Simulation summary

We ran HSE06 on vacancy-assisted diffusion of substitutional chlorine on oxygen sites in SnO in No. 129 (tetragonal, +3 charge state) (remark: The lowest form's or the saddle's largest moves, in the smaller cell and then in HSE06, add up to over 0.8 Å, so HSE06's value is less sure) and found that its migration energy in the (0 0 1) plane is 0.89 eV.

When the (010) surface of HgCd₂S₃ in No. 36 (outermost layer HgCd₂S₃, subsurface HgCd₂S₃) is calculated with r2SCAN+rVV10, the position of filled surface states above the valence band edge is 0.12 eV and the tensile surface stress τ averaged over in-plane directions is 0.0 N/m.

We ran r2SCAN with HSE06 band edges on interstitial lithium in Li₈N₂Se in No. 109 (in the growth that favours it most) and found that its defect formation energy E^f for a mid-gap Fermi level is 0.52 eV.

When the (0001) surface of Zr₆FeGa₂ in No. 189 (outermost layer Zr₃Fe, subsurface Zr₃Ga₂) is calculated with r2SCAN, the work function φ is 3.2 eV.